Simulation summary

| compound | symmetry | case | functional | remark | result |
|---|---|---|---|---|---|
| Sc3HfO | Cm | - | r²SCAN | - | density of states N(E) averaged over approximately EF ± 0.4 eV 0.969 states/eV per atom; modulus of rigidity (Hill average) 51.76 GPa; modulus of elasticity (Hill average) 130.9 GPa; Poisson's ratio from the Hill-averaged bulk and shear moduli 0.265; longitudinal sound velocity vl (polycrystalline) 5.285 km/s; transverse wave speed cT in a polycrystalline solid 2.991 km/s |
| ZrIrRhIn | I-4m2 | Cu_Ir, 1 out of 8 | vdW-DF3-opt1 | - | density of states N(E) averaged over approximately EF ± 0.4 eV 0.411 states/eV per atom |
| La6AuGa | C2/m | - | r²SCAN | - | density of states N(E) averaged over approximately EF ± 0.4 eV 0.962 states/eV per atom |
| MgSnIn4Se8 | R3m | neutral Mg_In (4-fold site), cell size N_atoms = 28 | HSE12s | - | density of states N(E) averaged over approximately EF ± 0.4 eV 0.145 states/eV per atom |
| Ti4SiC2Sb | P-6m2 | neutral Sb_Ti (site 1 of 2), cell size N_atoms = 32 | BEEF-vdW | - | density of states N(E) averaged over approximately EF ± 0.4 eV 0.537 states/eV per atom |
| ScFeAl5 | P4/mmm | Mo_Fe, 1 out of 4 | OFR2 | - | density of states N(E) averaged over approximately EF ± 0.4 eV 0.472 states/eV per atom |
| A15 Mo3Si | Pm-3n | Sr_Mo, 1 out of 24 | r²SCAN | - | density of states N(E) averaged over approximately EF ± 0.4 eV 0.485 states/eV per atom |
| TaMoN | P4/nmm | La_Ta, doped with 25% lanthanum | HSE | - | density of states N(E) averaged over approximately EF ± 0.4 eV 0.244 states/eV per atom |
| GeSb2Te4 | R-3m | - | GGA-PBEsol | - | density of states N(E) averaged over approximately EF ± 0.4 eV 0.463 states/eV per atom |
| NiGa4Al | I4/mcm | Zn_Ga, 1 out of 16 | HSE | doubtful | density of states N(E) averaged over approximately EF ± 0.4 eV 0.226 states/eV per atom |
| ordered TiIrCoGa0.5Al0.5 | P-4m2 | - | GGA-PBEsol | - | density of states N(E) averaged over approximately EF ± 0.4 eV 0.523 states/eV per atom; electron spin polarization in an energy window around EF 37.48 %; maximum spin magnetic moment on a single atom 0.927 Bohr magnetons |
| HfTa5W6 | Immm | - | r2SCAN+SOC | - | density of states N(E) averaged over approximately EF ± 0.4 eV 0.877 states/eV per atom |
| Sr2MgAu4In3 | C222 | - | HSE12 | - | density of states N(E) averaged over approximately EF ± 0.4 eV 0.407 states/eV per atom |
| Ti2Pt9In | P4/mmm | neutral V_Ti, cell size N_atoms = 24 | optB88-vdW | - | density of states N(E) averaged over approximately EF ± 0.4 eV 0.656 states/eV per atom |
| Ga2Al6N5P3 | Cm | Sn_P (site 1 of 3), 1 out of 9 | HSE | - | density of states N(E) averaged over approximately EF ± 0.4 eV 0.084 states/eV per atom |
| CoIn4 | R-3m | - | HSE | - | density of states N(E) averaged over approximately EF ± 0.4 eV 0.336 states/eV per atom |